Simulation summary

Compound; Symmetry; Theory; V/N [Å³ per atom]
WSiC2; P6_3mc, hexagonal; DFT (LDA); 11
ordered Sn1.5Ge0.5SiN4; Pm, monoclinic; PET-OMat-S+D3(BJ) (machine-learned potential); 14